Relaxed structures from a DFT study of OH adsorbed on Al/Ru-terminated RuAl(110)

They can include metastable forms and reference structures, such as a clean host or a free molecule. Learned potentials proposed many of the starting structures, and made any amorphous part.

A slab (Al32HORu32), relaxed in rev-vdW-DF2 with the first 32 atoms held:
66
Lattice="10.3674 0 0 -3.4558 9.7744 0 0 0 22.5" pbc="T T F"
Ru 0.864 1.222 6
Al 3.456 1.222 6
Ru 6.048 1.222 6
Al 8.639 1.222 6
Al 0 3.665 6
Ru 2.592 3.665 6
Al 5.184 3.665 6
Ru 7.776 3.665 6
Ru -0.864 6.109 6
Al 1.728 6.109 6
Ru 4.32 6.109 6
Al 6.912 6.109 6
Al -1.728 8.553 6
Ru 0.864 8.553 6
Al 3.456 8.553 6
Ru 6.048 8.553 6
Al 0 0 8.116
Ru 2.592 0 8.116
Al 5.184 0 8.116
Ru 7.776 0 8.116
Ru -0.864 2.444 8.116
Al 1.728 2.444 8.116
Ru 4.32 2.444 8.116
Al 6.912 2.444 8.116
Al -1.728 4.887 8.116
Ru 0.864 4.887 8.116
Al 3.456 4.887 8.116
Ru 6.048 4.887 8.116
Ru -2.592 7.331 8.116
Al 0 7.331 8.116
Ru 2.592 7.331 8.116
Al 5.184 7.331 8.116
Ru 0.868 1.219 10.22
Al 3.454 1.225 10.216
Ru 6.053 1.218 10.203
Al 8.646 1.237 10.215
Al 5.164 3.65 10.191
Al -0.012 3.654 10.215
Ru 2.58 3.668 10.215
Ru 7.76 3.676 10.225
Ru -0.859 6.105 10.203
Al 1.726 6.119 10.197
Al 6.92 6.133 10.191
Al -1.731 8.553 10.216
Ru 0.857 8.558 10.215
Al 3.446 8.551 10.197
Ru 6.041 8.563 10.215
Ru 4.324 6.106 10.262
Ru 6.15 4.815 12.234
Ru 2.586 0.004 12.315
Al 5.176 0.016 12.323
Ru -0.853 2.436 12.325
Al 6.932 2.385 12.344
Ru 4.325 2.457 12.303
Al -1.665 4.888 12.344
Ru 0.901 4.889 12.283
Al -0.017 7.333 12.323
Ru 7.765 7.321 12.303
Ru 2.534 7.372 12.272
Ru 4.331 9.739 12.283
Al 1.736 2.447 12.358
Al 3.483 4.872 12.386
Al 5.207 7.311 12.386
Al 6.911 9.765 12.358
O 4.166 6.217 13.648
H 4.081 6.278 14.62

A slab (Al32HORu32), relaxed in rev-vdW-DF2 with the first 32 atoms held:
66
Lattice="10.3674 0 0 -3.4558 9.7744 0 0 0 22.5" pbc="T T F"
Ru 0.864 1.222 6
Al 3.456 1.222 6
Ru 6.048 1.222 6
Al 8.639 1.222 6
Al 0 3.665 6
Ru 2.592 3.665 6
Al 5.184 3.665 6
Ru 7.776 3.665 6
Ru -0.864 6.109 6
Al 1.728 6.109 6
Ru 4.32 6.109 6
Al 6.912 6.109 6
Al -1.728 8.553 6
Ru 0.864 8.553 6
Al 3.456 8.553 6
Ru 6.048 8.553 6
Al 0 0 8.116
Ru 2.592 0 8.116
Al 5.184 0 8.116
Ru 7.776 0 8.116
Ru -0.864 2.444 8.116
Al 1.728 2.444 8.116
Ru 4.32 2.444 8.116
Al 6.912 2.444 8.116
Al -1.728 4.887 8.116
Ru 0.864 4.887 8.116
Al 3.456 4.887 8.116
Ru 6.048 4.887 8.116
Ru -2.592 7.331 8.116
Al 0 7.331 8.116
Ru 2.592 7.331 8.116
Al 5.184 7.331 8.116
Ru 0.859 1.224 10.205
Al 3.445 1.21 10.209
Ru 6.044 1.222 10.213
Al 8.631 1.228 10.208
Al -0.004 3.666 10.196
Ru 2.602 3.664 10.203
Al 5.187 3.663 10.213
Ru 7.774 3.669 10.213
Ru -0.859 6.122 10.242
Al 1.739 6.101 10.215
Ru 4.324 6.1 10.203
Al 6.92 6.123 10.209
Ru 0.853 8.543 10.242
Al -1.738 8.559 10.223
Al 3.453 8.556 10.196
Ru 6.044 8.557 10.205
Ru 2.526 0.013 12.34
Ru 7.741 0.005 12.299
Al 10.291 0.054 12.298
Al 1.723 2.393 12.33
Ru 4.3 2.431 12.291
Ru 9.487 2.475 12.299
Ru 0.897 4.794 12.298
Al -1.724 4.905 12.331
Al 3.476 4.873 12.348
Ru 6.053 4.91 12.291
Ru 2.691 7.33 12.298
Al 5.229 7.353 12.33
Ru 7.741 7.388 12.34
Al 1.713 9.765 12.332
Al 6.888 2.46 12.357
Al 0.199 7.19 12.358
O -0.89 7.96 13.633
H -0.861 7.939 14.605
